Within r2SCAN ΔSCF on r2SCAN+rVV10 geometries, a surface Ir atom (bonded to 9 Ir, and to Cl of the adsorbate; level with the adsorbate-free surface's top heavy atom; one of 5 alike) beside the adsorbed product of the step MoCl5 → MoCl4* + Cl* on bare Ir(111) surface (surface coverage 0.98 nm⁻²) (remark: its lab check passed, but had no case like this; the product may have lower forms) is found to have an Ir 4f7/2 BE (vs. E_F, one-point calibration to experiment) of 60.47 eV, an Ir 4f7/2 binding energy shift relative to the substrate peak of -0.34 eV, an Ir 4f7/2 core-level shift excluding final-state screening, relative to the same line of the substrate of -0.32 eV and a core-hole screening contribution to the Ir 4f7/2 BE shift relative to the substrate signal of -0.02 eV.